First-principles data

## Ca2ScRh5Si2 in P4/mbm
r²SCAN results
bulk resistivity times mean free path along the axis where the product is largest: 34.9 ×10⁻¹⁶ Ω m²

## Cs2CoFeS4 in Fddd
r2SCAN+rVV10 results
bulk resistivity times mean free path along the axis where the product is largest: 295 ×10⁻¹⁶ Ω m²
current spin polarisation P: 100 %

## FeCu5Ga2 in P4/mmm
r²SCAN results
bulk resistivity times mean free path along the axis where the product is largest: 13.1 ×10⁻¹⁶ Ω m²
current spin polarisation P: 64 %

## MnRh6Cu in P4/mmm
r²SCAN results
bulk resistivity times mean free path along the axis where the product is largest: 8.00 ×10⁻¹⁶ Ω m²

## Sc4AlSnN2 in P-6m2
r²SCAN results
bulk resistivity times mean free path along the axis where the product is largest: 68.2 ×10⁻¹⁶ Ω m²

## LaMg4Cu2 in P4_2/mnm
r²SCAN results
bulk resistivity times mean free path along the axis where the product is largest: 24.8 ×10⁻¹⁶ Ω m²

## SrMgZnSn2 in I-4m2
r²SCAN results
bulk resistivity times mean free path along the axis where the product is largest: 42.3 ×10⁻¹⁶ Ω m²

## SrAuZn2Sn in Imm2
r²SCAN results
bulk resistivity times mean free path along the axis where the product is largest: 17.7 ×10⁻¹⁶ Ω m²

## PdPt5Cu6 in P2/m
r²SCAN results
bulk resistivity times mean free path along the axis where the product is largest: 10.7 ×10⁻¹⁶ Ω m²

## Hf2Ni4ZnIn in P-3m1
r²SCAN results
bulk resistivity times mean free path along the axis where the product is largest: 12.6 ×10⁻¹⁶ Ω m²

## BaCa2Au9 in R-3m
r²SCAN results
bulk resistivity times mean free path along the axis where the product is largest: 23.1 ×10⁻¹⁶ Ω m²

## Y3AuS in Pnma
r2SCAN+rVV10 results
bulk resistivity times mean free path along the axis where the product is largest: 160 ×10⁻¹⁶ Ω m²

## La2Pd3AgAl4 in P-4m2
r²SCAN results
bulk resistivity times mean free path along the axis where the product is largest: 27.0 ×10⁻¹⁶ Ω m²

## Sc3Ni in Immm
r²SCAN results
bulk resistivity times mean free path along the axis where the product is largest: 12.8 ×10⁻¹⁶ Ω m²

## Ni3RhIr2 in Fddd
r²SCAN results
bulk resistivity times mean free path along the axis where the product is largest: 15.3 ×10⁻¹⁶ Ω m²
current spin polarisation P: -16 %

## DyCo2In in Pmma
r²SCAN results
bulk resistivity times mean free path along the axis where the product is largest: 78.6 ×10⁻¹⁶ Ω m²